DFT results

Task: estimate the HSE06 ΔSCF on r2SCAN+rVV10 geometries result for a surface Hf atom (bonded to 6 O, and to F of the adsorbate; 3.3 Å below the adsorbate-free surface's top heavy atom) beside intact adsorbed BF3 on amorphous HfO₂ with a surface OH density of 6.7 nm⁻² (surface coverage 0.84 nm⁻²) (remark: its lab check passed, but had no case like this; one small patch, and a learned potential made the glass; its calibration, in a metal, may not carry over; a bond of the surface opens; less sure for a transition metal in a compound).
Answer: EB(Hf 4f7/2) (adsorbate-free surface E_vac = 0, calibrated to one experimental line) 20.94 eV